PET-MAD-S 1.6 (machine-learned potential) predicts that the (110) surface of YPtSb (space group F-43m) (6.9 Å film) has a γ_surf of 1.19 J/m^2.
MACE-MPA-0 (machine-learned potential) gives Mo2WO9 (space group Cmmm) a cell volume per atom of 15.6 Å³ per atom.